## bare RuAl(110), Co atom (in C10H9Co2O4; bonded to 4 C and Co, and to 2 Al and 2 Ru of the surface) of reacted dicobalt hexacarbonyl tert-butylacetylene (split into C10H9Co2O4 (on Al and Ru), 2 × CO (on Ru) and H (on Ru)), coverage 1.00 per nm²
r2SCAN+rVV10 results
remark: other products may be lower
length of the longest bond from cobalt to surface ruthenium: 3.07 Å
perpendicular height above the outermost heavy atom of the adsorbate-free substrate: 2.0 Å